Simulation summary

PBEsol gives HfSe2 (space group Pa-3) (remark: doubtful: it includes the strain energy of another functional's geometry) an energy relative to the octahedral (1T) structure of 302.7 meV/atom.
vdW-DF-C09 predicts that HfS2 (space group Pa-3) has an energy relative to the octahedral (1T) structure of 257.2 meV/atom.